First-principles data

scandium carbide Sc3C2 (P-3m1, #164)
functional: r2SCAN+SOC
volume: 16.7 Å³ per atom

magnesium titanium sulfide Mg6TiS8 (Fm-3m, #225)
functional: GGA-PBEsol
bulk modulus: 69 GPa